When LaSnBi (space group Cmcm) is calculated with r2SCAN+rVV10, for the best-conducting or the mean polarisation (remark: above a zero of ε1 at 2.38 eV that is too damped to count), the energy of the lowest plasmon for the best-conducting or the mean polarisation is 13.19 eV.
We ran r2SCAN+rVV10, for the best-conducting or the mean polarisation on TcSc3 (space group P63/mmc) (remark: above a zero of ε1 at 0.42 eV that is too damped to count) and found that its energy of the lowest plasmon for the best-conducting or the mean polarisation is 9.64 eV.
We ran PBEsol, for the best-conducting or the mean polarisation on La2InSb4 (space group P-4m2) (wavelength: 555, thickness: 200) (remark: above a zero of ε1 at 1.32 eV that is too damped to count) and found that its energy of the lowest plasmon for the best-conducting or the mean polarisation is 13.51 eV.
We ran r2SCAN, for the best-conducting or the mean polarisation on InZr2Sc (space group P4/mmm) (remark: above a zero of ε1 at 0.42 eV that is too damped to count) and found that its energy of the lowest plasmon for the best-conducting or the mean polarisation is 14.80 eV.
We ran PBEsol, for the best-conducting or the mean polarisation on TiSc4N5 (space group I4/m) (wavelength: 555, thickness: 200) and found that its energy of the lowest plasmon for the best-conducting or the mean polarisation is 1.38 eV.
When Ga2Rh2Ba (space group I4/mmm) is calculated with r2SCAN, for the best-conducting or the mean polarisation (remark: above a zero of ε1 at 0.40 eV that is too damped to count), the energy of the lowest plasmon for the best-conducting or the mean polarisation is 11.76 eV.
We ran r2SCAN, for the best-conducting or the mean polarisation on Cu10MgCa (space group Pmmm) and found that its energy of the lowest plasmon for the best-conducting or the mean polarisation is 7.84 eV.
When SnY3Se2 (space group C2/c) is calculated with r2SCAN, for the best-conducting or the mean polarisation (remark: above a zero of ε1 at 1.13 eV that is too damped to count), the energy of the lowest plasmon for the best-conducting or the mean polarisation is 14.95 eV.
When Sr3Ni4In4 (space group I-43m) is calculated with r2SCAN, for the best-conducting or the mean polarisation (remark: above a zero of ε1 at 0.26 eV that is too damped to count), the energy of the lowest plasmon for the best-conducting or the mean polarisation is 11.40 eV.
When D019 GaMn3 is calculated with r2SCAN, for the best-conducting or the mean polarisation (remark: above a zero of ε1 at 0.32 eV that is too damped to count), the energy of the lowest plasmon for the best-conducting or the mean polarisation is 14.82 eV.
We ran r2SCAN, for the best-conducting or the mean polarisation on A15 GaNb3 (space group Pm-3n) (wavelength: 520, thickness: 10) (remark: above a zero of ε1 at 1.70 eV that is too damped to count) and found that its energy of the lowest plasmon for the best-conducting or the mean polarisation is 19.50 eV.
When Nb4Ba5LiO15 (space group R-3m) is calculated with r2SCAN, for the best-conducting or the mean polarisation, the energy of the lowest plasmon for the best-conducting or the mean polarisation is 0.74 eV.